Task: estimate the ωB97M-V/SMD//B3LYP-D4 result for the aqueous cleavage of the Si-N bond of SiF-NH at a corner of the cage Si4(NH)6, whose other corners bear H (a cluster model of silicon nitride) by water (associative reaction in pure water with 3 more waters included explicitly, alternative to the lowest route found) (remark: this method missed its lab check; ωB97M-V's Si-N barriers are far below those from measured etch rates).
Answer: Gibbs free energy barrier at 25 °C (largest rise from the reactants or any preceding minimum) 80.2 kJ mol⁻¹

Task: estimate the PBE0-D3(BJ)/SMD//B3LYP-D4 result for aqueous-phase scission of the silicon–germanium bond in Si(GeH3)F2-GeH3 (a molecular model for SiGe) by the HF2⁻ ion (plus 3 explicit H2O, etchant conc. 1 M, proceeding associatively) (remark: this method missed its lab check; B3LYP-D4 and ωB97M-V disagree, so the saddle may be misplaced; ωB97M-V's barriers for Ge and SiGe are far above those from measured etch rates).
Answer: Gibbs free energy barrier at 25 °C (largest rise from the reactants or any preceding minimum) 45.9 kJ mol⁻¹ and log10 of the reaction rate per bond in 1/s from the Eyring equation at 25 °C with 1 M etchant 4.7

Task: estimate the ωB97M-V/C-PCM//B3LYP-D4 result for the aqueous cleavage of the Si-Ge bond of SiH2(GeH3)-GeH3 (a cluster model of SiGe) by HF2⁻ (3 further explicit waters, etchant at 1 mol/L, an alternative to the lowest path found, associative path) (remark: this method missed its lab check; rough, as a constrained structure stands in for a saddle; ωB97M-V's barriers for Ge and SiGe are far above those from measured etch rates).
Answer: Gibbs free energy barrier at 25 °C (largest rise from the reactants or any preceding minimum) 91.4 kJ mol⁻¹

Q: What does ωB97M-V/C-PCM//B3LYP-D4 give for aqueous-phase scission of the indium–arsenic bond in In(OH)2(H2O)-AsH2 (a molecular model for InAs) by the HF2⁻ ion (plus 3 explicit H2O, etchant conc. 1 M, route beginning with attachment of the incoming group to the metal) (remark: this method missed its lab check; the metal has fewer neighbors than in many solids, so may react far more easily than its film; the metal may hold too few waters; ωB97M-V's barriers on metals are below measured ones)?
A: The effective activation Gibbs energy at 25 °C (maximum rise above the lowest preceding minimum, reactants and off-path minima included) is 116.9 kJ mol⁻¹ and the log10 of the reaction rate per bond in 1/s from the Eyring equation at 25 °C with 1 M etchant is -7.7.

Q: What does ωB97M-V/SMD//B3LYP-D4 give for the cleavage of the Si–N bond of the silicon nitride cluster model Si(NHSiH3)2(OH)-NHSiH3 by H2SO4 in aqueous solution (1 M pre-complexed etchant, +3 explicit H2O, associative route) (remark: this method missed its lab check; ωB97M-V's Si-N barriers are far below those from measured etch rates)?
A: The Gibbs free energy barrier at 25 °C (largest rise from the reactants or any preceding minimum) is 19.1 kJ mol⁻¹ and the decadic logarithm of the Eyring–Polanyi rate per bond in s⁻¹ at 25 °C with the pre-formed etchant complex at 1 mol dm⁻³ is 9.5.

Q: What does ωB97M-V/C-PCM//B3LYP-D4 give for rupture of the silicon–carbon bond of the low-k organosilicate model compound Si(OH)2F-CH3 by the HF2⁻ anion in an aqueous medium (explicit solvation by 3 extra waters, 1 molar etchant, direct channel, not via an adduct) (remark: this method missed its lab check)?
A: The Gibbs free energy barrier at 25 °C (largest rise from the reactants or any preceding minimum) is 149.3 kJ mol⁻¹ and the log10 of the reaction rate per bond in 1/s from the Eyring equation at 25 °C with 1 M etchant is -13.4.

Task: estimate the ωB97M-V/SMD//B3LYP-D4 result for hydrolysis of the Ge–N bond by liquid water in the Ge(OH)3-NH2 cluster model of an oxidized germanium nitride surface (extra explicit H2O: 3, medium: pure water, mechanism: associative) (remark: this method missed its lab check).
Answer: Gibbs free energy barrier at 25 °C (largest rise from the reactants or any preceding minimum) 44.8 kJ mol⁻¹ and log10 of the Eyring rate constant per bond (s⁻¹) in pure water at 25 °C 4.9

Task: estimate the LC-ωPBE-D3(BJ)/SMD//B3LYP-D4 result for the aqueous cleavage of the Si-O bond of Si(OH)F2-OSiH3 (a cluster model of SiO2) by OH⁻ (3 further explicit waters, etchant at 1 mol/L, an alternative to the lowest path found, associative path) (remark: this method missed its lab check).
Answer: Gibbs free energy barrier at 25 °C (largest rise from the reactants or any preceding minimum) 63.4 kJ mol⁻¹